First-principles data

With GGA-PBEsol, we obtain for a random distribution of Ni on the Ta sublattice of cubic Ta (space group Im-3m) (3.0 per 100 lattice sites) a shortest distance from Ni to the nearest Ni of 2.87 Å, a shortest distance from Ni to the nearest Ta of 2.72 Å and a shortest distance from Ta to the nearest Ta of 2.75 Å.